DFT results

crystal & system & method & remark & energy relative to Ab Ba stacking [meV per unit cell] & interlayer distance between facing atomic planes [Å] \\
\hline
antiparallel bilayer of boron phosphide midway between Ab Ba and Ab Cb stacking & stacking notation starts at the bottom, capitals mark anions & LDA & not checked against measurements & -20.14 & 3.739 \\